ZrAgAl in Cmcm; r2SCAN-L; N(E) within ~0.2 eV of E_F 0.467 states/eV per atom
Ga7AlP8 in Pm, neutral P monovacancy (site 4 of 6), vs. pure elements, 32 atoms/cell; PET-OMat-S+D3(BJ) (machine-learned potential); formation energy E_f 3.36 eV
Nb2BAs in P63/mmc; SevenNet-0 (machine-learned potential); elastic stiffness coefficient c44 56.52 GPa; ν_H 0.391; aggregate compressional wave velocity V_P 5.864 km s⁻¹; isotropic aggregate V_S 2.485 km s⁻¹; elastic-constant Debye temperature T_D 337.3 K
SrSnS3 in R-3, (11-20) surface plane, 13.6 Å thick; r2SCAN+rVV10; ionization energy 6.12 eV
Pt2SnGeSe2 in P21; PET-OMat-S (machine-learned potential); isotropic aggregate V_S 2.283 km s⁻¹; elastic-constant Debye temperature T_D 278.2 K
TaW3 in Immm; EAM (force field); bulk modulus K 274 GPa
TiPtAu in P4/nmm; PET-OMat-S (machine-learned potential); lowest zone-center optical phonon frequency (negative if imaginary) 61.36 cm⁻¹
Cd5ZnS2Se4 in P31m; GW (G0W0 from r2SCAN); calculated widest band gap in the vicinity of the Fermi level 1.665 eV; calculated electronic gap between occupied and empty levels 1.665 eV
D022 VPd3, Pb at the Pd position (site 1 of 2), 1 out of 24; r2SCAN; substitutional energy 0.21 eV
Nb3W2Mo2 in R-3m; PBEsol; elastic stiffness coefficient c33 362.6 GPa; elastic stiffness coefficient c44 123.0 GPa; ν_H 0.319; aggregate compressional wave velocity V_P 5.642 km s⁻¹; isotropic aggregate V_S 2.910 km s⁻¹; elastic-constant Debye temperature T_D 383.3 K
MoTe2 in P-6m2, freestanding sheet, 2-layer slab; HISS+SOC; ionization energy 5.05 eV; vs experiment: MoTe2 (P63/mmc): ionisation energy 4.9 eV ((0001) face, photoemission)
Ru5Ni2 in R-3m, (11-20) surface plane, 5.3 Å thick; PBEsol; N(E) within ~0.2 eV of E_F 1.435 states/eV per atom